According to HSE06, a F(O) center in ferroelectric orthorhombic hafnium dioxide (charge 0, spin 1/2, on the O site with 3 Hf at a mean 2.10 Å, about C1 symmetry, nucleus: Hf with 6 O at 2.06 to 2.38 Å and 1 F at 2.19 Å, with the most spin) (remark: hardly checked against measurements for such a metal; this charge is never the stable one; the electron may be partly the host's own; the orbital term is left out, and may be large; the isotropic part lacks core polarization) has a principal component of A(¹⁷⁷Hf) with the smallest absolute value of 3.08 MHz, a hafnium-177 hyperfine interaction tensor eigenvalue with the middle absolute value of -12.0 MHz and a largest-magnitude principal value of the ¹⁷⁷Hf hyperfine tensor of -21.4 MHz.

According to r2SCAN+rVV10, CO on the Si(100)-(2×1):Cl surface, one Cl on every dimer atom (coverage 0.85 × 10¹⁴ cm⁻², molecular state) has a deformation energy of the surface of 0.00 eV, an adsorbate distortion energy of 0.00 eV, an interaction energy between the distorted adsorbate and distorted surface of -0.10 eV, a dispersion component of the adsorption energy from the nonlocal correlation functional of -0.07 eV, a zero-point vibrational energy difference upon adsorption of 0.01 eV and a top harmonic vibrational wavenumber of the adsorbate of 2190 cm⁻¹.

At the r2SCAN+rVV10 level, one H2O molecule in amorphous Si2N2O network (transition state at the bottleneck of one cell, in a ring of 7 Si, 5 N and 2 O atoms, centered 1.79 Å from the nearest atom of the unperturbed glass, shortest contact H–O 1.42 Å) (remark: a learned potential made the glass; for the intact gas, which may also react with the glass) shows an atoms-in-molecules (AIM) net molecular charge of -0.07 e, a largest bond distance within the molecule of 1.026 Å, a maximum displacement magnitude among the glass matrix atoms of 0.55 Å and a strain energy stored in the glass of 2.13 eV.

At the r2SCAN level, an O atom (bonded to 3 Ga at 1.85 to 1.99 Å) (the higher in coupling of 2 such) in amorphous Ga2O3 (defect-free, quenched sample 3) (remark: such values missed their lab check; a learned potential made the glass) shows a ¹⁷O quadrupole coupling constant (C_Q) of 4.75 MHz and a η (EFG) of 0.46.

According to PBEsol, Cu_5 cluster on Ge(100)-(2×1) with H on both dimer atoms, one apiece (lowest-energy isomer identified, without surface reaction) (remark: the same calculation in r2SCAN+rVV10 missed its lab check; an atom lies within the surface; includes the cost of raising sunken adatoms to the surface; rests on an intact structure that is metastable against reacting with the surface) has an energy gain per atom on clustering of isolated adatoms (positive if clustering is favorable) of 0.63 eV.

At the B2GP-PLYP-D3(BJ)//ωB97X-D3(BJ) level, the gas-phase ion-pair formation e⁻ + Rh(Me-amd)(cod) → Rh(cod)⁺ + Me-amd⁻ + e⁻ (Me-amd: N,N'-dimethylacetamidinato, cod: 1,5-cyclooctadiene) (remark: not checked against measurements) shows a thermochemical threshold at 0 K of 8.31 eV.

According to scalar-relativistic LDA, the P + Br system (two neutral atoms in free space) (lowest state identified, atoms colliding head-on, vs. initial relative kinetic energy) (remark: not checked against measurements) has a r_min at 1 eV of 1.651 Å, a r_min at 3 eV of 1.590 Å, a r_min at 10 eV of 1.455 Å, a r_min at 30 eV of 1.263 Å, a r_min at 100 eV of 0.993 Å and a r_min at 300 eV of 0.732 Å.

At the CCSD(T)//ωB97X-D3(BJ) level, the gas-phase oxidative addition RhCp(CO) + H2 → RhH2Cp(CO) (remark: the same calculation in ωB97M-V missed its lab check on transition metals' reaction enthalpies) shows a reaction enthalpy ΔH_r (298 K) of -161.6 kJ mol⁻¹.

According to PBEsol, interstitial N at the coherent interface of C54 TiSi2(001) with O-terminated α-quartz SiO2(0001) (solute density one per 0.59 nm², 1:1 coincidence cell, 0.1° rotation, SiO2 strained by -2.9% and -3.4%, cell setting with a shortest and c longest) (remark: the same calculation in r2SCAN missed its lab check; an idealized interface, with no sites tried inside the SiO2; the conductor would break within itself first; the fracture surfaces are metastable; the bare oxygen-rich face may have a lower form) has a solute-induced change in the work of separation per solute atom in the Rice-Wang model, solute on the TiSi2 side after fracture (negative = embrittling) of -0.10 eV.

According to r2SCAN, the carborundum (01-12) surface in P6_3mc (4H polytype, 16.5 Å slab, relaxed in the 1×1 cell, a cut that shares one atomic plane's atoms between the two sides, with C outermost on both sides, on one of the slab's two faces, for the C atom 1.46 Å below the outermost atom) (remark: may depend on the slab's thickness) has an out-of-plane displacement Δz from the bulk site (positive outward) of 0.09 Å, an in-plane shift Δr_∥ from the bulk lattice site of 0.09 Å, a Bader charge of -2.69 e, a d_min(C-Si) of 1.893 Å and a local magnetic moment of 0.06 μ_B.

According to r2SCAN, an O atom (bonded to 2 In and 1 Zn at 1.93 to 2.07 Å) in non-crystalline InGaZnO4 formed by cooling at 270 kelvin per picosecond (pristine structure from quench run 8) (remark: such values missed their lab check; a learned potential made the glass) has a ¹⁷O quadrupole coupling constant (C_Q) of 4.37 MHz and a η (EFG) of 0.49.

According to PBEsol, vacancy-assisted diffusion of substitutional Zr on Au sites in gold (path: the lowest for long-range travel) (remark: this method missed its lab check) has a lowest principal value of the elastic dipole difference, saddle point minus orientation-averaged ground state (positive = expansive) of -0.4 eV, a middle principal value of the elastic dipole difference between the transition state and the orientational average of the ground state, positive for expansion of 0.8 eV and a largest principal value of the saddle-point elastic dipole tensor relative to the orientationally averaged ground-state dipole tensor (positive for lattice expansion) of 6.6 eV.

At the RPBE//rev-vdW-DF2 level, the dissociation of adsorbed CH3CH2C(O)CCCHCHCH into adsorbed CH3CH2C(O)CCCHCHC and H on Mo(321) (remark: not checked against measurements) shows a Δ_rE for separately adsorbed species of -0.58 eV.

According to HSE06-D3(BJ)//r2SCAN+rVV10, the reaction Zr* + 4 F* + 2 Zn(C2H5)2(g) → Zr vacancy + ZrF2(C2H5)2(g) + 2 ZnF(C2H5)(g) at a top Zr atom (originally bonded to 6 F) on β-ZrF4(100) surface (surface unit cell of 1.54 nm²) (remark: r2SCAN+rVV10 missed its lab check on which materials etch) has a net reaction energy per atom removed of 5.45 eV.

At the ωB97M-V//ωB97X-D3(BJ) level, the gas-phase dissociative ionization e⁻ + Nb(OEt)4 → Nb(OEt)3 + OEt⁺ (rearranged) + 2 e⁻ (remark: not checked against measurements) shows a thermochemical threshold at 0 K of 10.02 eV.

At the PBE0-D3(BJ) on r2SCAN+rVV10 geometries level, the reaction Si-O + HF → Si-F + H-O of one molecule with one Si-O bond in Si30B8O72 glass (a borosilicate with cation ratio B:Si = 4:15) (at the bond site of the lowest-energy saddle point identified) (remark: barely checked against measurements; the glass is a bond-switching model; probably about 0.2 eV too low, to judge by coupled cluster on molecules) shows an energy barrier relative to the most stable pre-reaction complex at the bond of 1.15 eV.